Simulation summary

Within HSE06, TaI3Br (C2/m) is found to have a net magnetic moment of 0.0 μB/atom. Within r²SCAN, CeTaNb2C4 (R-3m) is found to have a net magnetic moment of 0.0 μB/atom. FeCo3B2 (Fmm2) was studied in r²SCAN, where its net magnetic moment equals 1.1 μB/atom. Cu4NiPt4IrTe11I4 (C2/m) was studied in r2SCAN+rVV10, where its net magnetic moment equals 0.0 μB/atom. Within HSE06, ordered Ga0.5Al1.5O3 (Imm2) is found to have a net magnetic moment of 0.0 μB/atom. ordered Sn0.25Ge0.5Si0.25 (Pna21) was studied in r²SCAN, where its net magnetic moment equals 0.0 μB/atom. CsPd2S3 (R-3m) was studied in r2SCAN+rVV10, where its net magnetic moment equals 0.0 μB/atom. Within r²SCAN, Zr3NiSi3 (Cmcm) is found to have a net magnetic moment of 0.0 μB/atom. Hf2ZnGe3Se (P4/nmm) was studied in r²SCAN, where its net magnetic moment equals 0.0 μB/atom. Within HSEsol, ScRhO3 (Ibca) is found to have a net magnetic moment of 0.0 μB/atom. Within r2SCAN+U+rVV10, TiNbV2O9Cl (P4/n) is found to have a net magnetic moment of 0.0 μB/atom. Within PBEsol, U4Zr5C9 (I4/mmm) is found to have a net magnetic moment of 0.0 μB/atom. SnTe (Cmcm) was studied in rev-vdW-DF2, where its net magnetic moment equals 0.0 μB/atom. Ti2CO (P4/mmm) was studied in r²SCAN, where its net magnetic moment equals 0.0 μB/atom. Zr2AlSi3 (Amm2) was studied in r²SCAN, where its net magnetic moment equals 0.0 μB/atom. TaTe (P4/nmm) was studied in r2SCAN+rVV10, where its net magnetic moment equals 0.0 μB/atom.